Calculated properties

Task: estimate the HISS result for NaAg2Cl3 (1 0 0) (space group I4/mmm) (9.7 Å film).
Answer: EA 3.08 eV